[DFT-PBEsol] orthorhombic Pca2_1 HfO2:La (6.25% of cation sites) with compensating vacancies on 1.56% and additional uncompensated vacancies on 3.12% of the O sites, zero external stress, one special quasi-random Hf30La2O61 cell, domain-wall-free switching with interchange of the spacer and polar layers (remark: not checked against measurements; an electronic state is unsure): energy of the reversed state relative to the start, with the dopants left in place = 26.3 meV per formula unit, spontaneous polarization (half the charge switched along c) = 52.0 μC/cm²
[DFT (LDA)] cation–anion codoped Pca2₁ ZrO2 (La on 3.12% of cation sites, Cl on 1.56% of anion sites), zero external stress, one special quasi-random Zr31LaO63Cl cell, domain-wall-free switching with interchange of the spacer and polar layers (remark: not checked against measurements): energy of the reversed state relative to the start, with the dopants left in place = 32.5 meV per formula unit, spontaneous polarization (half the charge switched along c) = 51.4 μC/cm²
[DFT-PBEsol] Hf0.5Zr0.5O2 (polar orthorhombic, No. 29) doped with Ba and Nb on 6.25% and 12.5% of the cation sites respectively, zero external stress, one special quasi-random Hf13Zr13Nb4Ba2O64 cell, domain-wall-free switching with interchange of the spacer and polar layers (remark: not checked against measurements): energy of the reversed state relative to the start, with the dopants left in place = -5.6 meV per formula unit, spontaneous polarization (half the charge switched along c) = 49.7 μC/cm²
[r2SCAN+rVV10] charge-compensated Al/Sc co-doped polar orthorhombic Hf0.5Zr0.5O2 (Pca2_1) with Al on 3.12% and Sc on 3.12% of cation sites and vacancies on 1.56% of O sites, zero external stress, one special quasi-random Hf15Zr15AlScO63 cell, domain-wall-free switching with interchange of the spacer and polar layers (remark: not checked against measurements): energy of the reversed state relative to the start, with the dopants left in place = 20.6 meV per formula unit, spontaneous polarization (half the charge switched along c) = 47.0 μC/cm²
[DFT (LDA)] ZrO2 (polar orthorhombic, No. 29) doped with Sr and Ta on 3.12% and 6.25% of the cation sites respectively, zero stress, single Zr29Ta2SrO64 SQS, homogeneous polarization switching via the tetragonal phase (remark: not checked against measurements): energy of the reversed state relative to the start, with the dopants left in place = -4.7 meV per formula unit, spontaneous polarization (half the charge switched along c) = 56.5 μC/cm²
[DFT-r2SCAN] La-substituted polar orthorhombic HfO2 with La on 6.25% of cation sites and 1.56% of the O sites vacant to compensate it, (111)-oriented film at +2% epitaxial strain, biaxial, one Hf30La2O63 special quasirandom structure, uniform switching in which polar layers become spacers and vice versa (remark: not checked against measurements): energy of the reversed state relative to the start, with the dopants left in place = 11.3 meV per formula unit, spontaneous polarization (half the charge switched along c) = 37.2 μC/cm²
[r2SCAN+rVV10] Si-alloyed polar Pca2₁ Hf0.25Zr0.75O2 with Si on 3.12% of cation sites, zero external stress, one special quasi-random Zr24Hf7SiO64 cell, domain-wall-free switching with interchange of the spacer and polar layers (remark: not checked against measurements): energy of the reversed state relative to the start, with the dopants left in place = 0.9 meV per formula unit, spontaneous polarization (half the charge switched along c) = 47.9 μC/cm²
[r2SCAN+rVV10] Mg-substituted polar orthorhombic HfO2 with Mg on 6.25% of cation sites and 3.12% of the O sites vacant to compensate it, (111)-oriented film at +2% epitaxial strain, biaxial, one Hf30Mg2O62 special quasirandom structure, uniform switching in which polar layers become spacers and vice versa (remark: not checked against measurements): energy of the reversed state relative to the start, with the dopants left in place = 27.6 meV per formula unit, spontaneous polarization (half the charge switched along c) = 42.1 μC/cm², spontaneous polarization (normal to the film) = 23.9 μC/cm²
[DFT-r2SCAN] polar orthorhombic (Pca21) HfO2 with Y on 3.12% of the cation sites and P on 3.12% of the cation sites, stress-free, one quasi-random Hf30YPO64 cell, uniform polarization reversal through the tetragonal structure (remark: not checked against measurements): energy of the reversed state relative to the start, with the dopants left in place = 6.5 meV per formula unit, spontaneous polarization (half the charge switched along c) = 44.7 μC/cm²
[DFT-PBEsol] Zn-Mo co-doped wurtzite GaN with 37.5% Zn and 12.5% Mo on the cation sites, zero stress, one Ga24Zn18Mo6N48 SQS supercell, coherent switching path through the planar layered-hexagonal structure (remark: not checked against measurements; a structure wasn't relaxed in its final electronic state; a structure has almost no gap, so the k-mesh may be too coarse; an electronic state is unsure): energy of the reversed state relative to the start, with the dopants left in place = 10.5 meV per formula unit
[DFT (LDA)] Be-substituted polar orthorhombic ZrO2 with Be on 3.12% of cation sites and 1.56% of the O sites vacant to compensate it, (111)-oriented film at +2% epitaxial strain, biaxial, one Zr31BeO63 special quasirandom structure, uniform switching in which polar layers become spacers and vice versa (remark: not checked against measurements): energy of the reversed state relative to the start, with the dopants left in place = -2.2 meV per formula unit, spontaneous polarization (half the charge switched along c) = 42.7 μC/cm²